1. elemental silicon [Fd-3m], substitutional Co on the Si site at a perfect 60° dislocation, Burgers vector 1/2⟨110⟩, line along ⟨110⟩, glide plane (111), core structure: glide set, with a 5/7 ring and its core atoms paired along the line, one defect per 15.4 Å of line: r2SCAN meta-GGA shortest interatomic distance from Co in the bulk crystal (charge state -1) 2.25 Å, net charge on the cobalt atom from Löwdin population analysis, for the bulk defect with total charge -1 0.56 e, Hirshfeld moment on the Co atom in the bulk crystal (q = -1) 1.35 μB